DFT results

## As2La2Ni2SiSn [P4mm], +0.5% biaxial strain in the (001) plane
r2SCAN meta-GGA results
(001) out-of-plane strain: -0.454 %

## Al4Co2CuRu [I4/mmm], +1.5% biaxial strain in the (001) plane
r2SCAN meta-GGA results
(001) out-of-plane strain: -1.924 %

## Cu4Sc3 [I4/mmm], +0.8% biaxial strain in the (001) plane
r2SCAN meta-GGA results
(001) out-of-plane strain: -0.940 %

## As2Cr3O2Pb2 [I-4m2], -2% biaxial strain in the (001) plane
DFT (PBEsol) results
(001) out-of-plane strain: 5.025 %

## Fe2PdPtTe8 [C2/m], +2% biaxial strain in the (001) plane
DFT (PBEsol) results
(001) out-of-plane strain: -1.494 %

## Fe6GaTl [P4/mmm], +1.5% biaxial strain in the (001) plane
DFT (PBEsol) results
(001) out-of-plane strain: -2.254 %

## CoFe5Ni2 [I4/mmm], -2% biaxial strain in the (001) plane
DFT (PBEsol) results
(001) out-of-plane strain: 1.859 %

## CuPPt5 [P4/mmm], +1.5% biaxial strain in the (001) plane
r2SCAN meta-GGA results
(001) out-of-plane strain: -1.667 %

## Cr2B [I4/mcm], -1% biaxial strain in the (001) plane
r2SCAN meta-GGA results
(001) out-of-plane strain: 0.776 %

## distorted-rutile niobium dioxide [I41/a], +1% biaxial strain in the (001) plane
HSE06 hybrid DFT results
(001) out-of-plane strain: -0.791 %

## vanadium dioxide [Cmcm], +1.5% biaxial strain in the (001) plane
r2SCAN meta-GGA results
remark: doubtful: the cells may be in different spin or electronic states, so their differences needn't come from the stated change
(001) out-of-plane strain: -3.274 %

## Y4LuP5 [I4/m], +3% biaxial strain in the (001) plane
r2SCAN meta-GGA results
(001) out-of-plane strain: -0.865 %

## UPd2Si2 [I4/mmm], +2.4% biaxial strain in the (001) plane
DFT (PBEsol) results
(001) out-of-plane strain: -2.430 %

## Fe6Ga2N [P4/mmm], +0.8% biaxial strain in the (001) plane
DFT (PBEsol) results
(001) out-of-plane strain: -1.190 %

## W2Fe6SiGe3 [I4mm], +2.4% biaxial strain in the (001) plane
r2SCAN meta-GGA results
(001) out-of-plane strain: -2.021 %

## Mn4NiTa5 [P4/mmm], +2% biaxial strain in the (001) plane
r2SCAN meta-GGA results
(001) out-of-plane strain: -1.690 %

## Hf2Ir3MoTi2 [I-4m2], +1% biaxial strain in the (001) plane
r2SCAN meta-GGA results
(001) out-of-plane strain: -0.691 %

## dicobalt boride [I4/mcm], +2.4% biaxial strain in the (001) plane
DFT (PBEsol) results
(001) out-of-plane strain: -2.542 %

## BaCuGa3 [I4mm], +0.8% biaxial strain in the (001) plane
r2SCAN meta-GGA results
(001) out-of-plane strain: -0.855 %

## AlAu5 [P4/mmm], +1.6% biaxial strain in the (001) plane
r2SCAN meta-GGA results
(001) out-of-plane strain: -1.634 %

## ZrNi2Si2 [I4/mmm], +1% biaxial strain in the (001) plane
r2SCAN meta-GGA results
(001) out-of-plane strain: -0.979 %

## AgCuZnGeTe4 [I-4], +2% biaxial strain in the (001) plane
r2SCAN meta-GGA results
(001) out-of-plane strain: -2.516 %

## CrMo8 [I4/mmm], -1% biaxial strain in the (001) plane
r2SCAN meta-GGA results
(001) out-of-plane strain: 0.621 %

## BeCN2 [I-42d], +0.75% biaxial strain in the (001) plane
HSE06 hybrid DFT results
(001) out-of-plane strain: -0.389 %

## Al5Fe4Ir [P4/mmm], -1.6% biaxial strain in the (001) plane
DFT (PBEsol) results
(001) out-of-plane strain: 1.579 %

## ordered Cd0.25Zn0.75O [P-4m2], -0.75% biaxial strain in the (001) plane
HSE06 hybrid DFT results
(001) out-of-plane strain: 1.126 %

## Pb3CdSSe3 [P4mm], -0.5% biaxial strain in the (001) plane
r2SCAN meta-GGA results
(001) out-of-plane strain: 0.157 %

## Co4EuP3 [P4/mmm], +2% biaxial strain in the (001) plane
DFT (PBEsol) results
(001) out-of-plane strain: -3.375 %

## Hf2Ti2IrCu [P4/mmm], -1.2% biaxial strain in the (001) plane
r2SCAN meta-GGA results
(001) out-of-plane strain: 1.423 %

## AsBr2Pb4Sb [I-4m2], +3% biaxial strain in the (001) plane
r2SCAN meta-GGA results
(001) out-of-plane strain: -1.314 %

## Cr2Ge2Sc [I4/mmm], -1.5% biaxial strain in the (001) plane
r2SCAN meta-GGA results
(001) out-of-plane strain: 0.917 %

## L12 Pd3V, +0.5% biaxial strain in the (001) plane
r2SCAN meta-GGA results
remark: doubtful: the run may have ended in a false, metastable or unconverged electronic or spin state
(001) out-of-plane strain: -0.441 %